DFT results

Calculations on Y8GaSb3Te4 [R-3m, rhombohedral] with r²SCAN+rVV10 yield a density of states within about 0.4 eV of the Fermi level of 0.277 states/eV per atom.

With HSE06, we obtain for YCuMnGe2 [I-4m2, tetragonal] a density of states within about 0.4 eV of the Fermi level of 0.287 states/eV per atom, a spin polarisation near the Fermi level of -36.05 % and a largest spin moment on one atom of 3.997 μB.

Calculations on Zn_i (q = 0) in Ra2ZnBi2 [C2/c, monoclinic] (30-atom supercell, referenced to the pure elements) with PBEsol yield a formation energy of 0.83 eV.

Calculations on Mn3Ga4 [R-3m, rhombohedral] with r2SCAN yield a density of states within about 0.2 eV of the Fermi level of 0.340 states/eV per atom, a spin polarisation near the Fermi level of -26.26 % and a largest spin moment on one atom of 2.986 μB.

With r²SCAN+D4, we obtain for the (100) facet of MgAc2O4 [I4/mmm, tetragonal] (slab thickness = 9.8 Å) an electron affinity of 1.37 eV.

With rev-vdW-DF2, we obtain for a freestanding sheet of RhPoAt [C2/m, monoclinic] (N = 3 layers) an electron affinity of 4.12 eV.

With SCAN+rVV10, we obtain for Se_Ni (site 2 of 3) in Ba6Ni5O15 [R32, rhombohedral] (substituted fraction x = 1/5) a net spin moment of the cell of 4 μB and a largest spin moment on one atom of 1.617 μB.

With HSE06, we obtain for the (010) facet of Pt3S2Se2Te2 [Cm, monoclinic] (slab thickness = 5.8 Å) (remark: doubtful: it includes the strain energy of another functional's geometry) a surface energy of 0.87 J/m2.

With HSE06, we obtain for Cu_Ta in double perovskite strontium aluminum tantalate [Fm-3m, cubic] (substituted fraction x = 1/4) a lattice constant a of 7.731 Å, a mean distance from the doped site to its 6 nearest neighbours of 1.879 Å and a change in volume per atom of -1.848 %.

Calculations on the (010) facet of Sr2Bi2O2Te3 [C2/m, monoclinic] (slab thickness = 4.2 Å) with HSE06 yield an ionization potential of 5.29 eV.

Calculations on Cd_Mo in MoN (molybdenum mononitride) [P3m1, trigonal] (substituted fraction x = 1/18) with HSE03 yield a density of states within about 0.4 eV of the Fermi level of 0.429 states/eV per atom.

Calculations on the (100) surface of TaIrNiZn [I-4m2] (5.8 Å film) with r2SCAN yield a surface energy of 2.59 J/m2.

With SevenNet-0+D3(BJ) (machine-learned potential), we obtain for a neutral P vacancy (site 3 of 8) in In3GaAl4P8 [Pm] (32-atom cell, from the pure elements) a formation energy of 2.58 eV.

With HSE06, we obtain for the (001) facet of TiWSi [Pnma, orthorhombic] (slab thickness = 8.0 Å) a calculated band gap of 0.00 eV.

Calculations on v_Ta (q = 0) (next to 12 Co and 4 Ta) in TiTa3Co8 [P-4m2, tetragonal] (24-atom supercell) with r2SCAN yield a density of states within about 0.4 eV of the Fermi level of 1.087 states/eV per atom, a spin polarisation near the Fermi level of -16.90 %, a net spin moment of the cell of 19.38 μB and a largest spin moment on one atom of 1.508 μB.

With LDA, we obtain for Al_Cu (q = 0) in RuCuAl4 [P4/mmm, tetragonal] (+0.75% biaxial strain in the (001) plane, 24-atom supercell) a density of states within about 0.4 eV of the Fermi level of 0.476 states/eV per atom.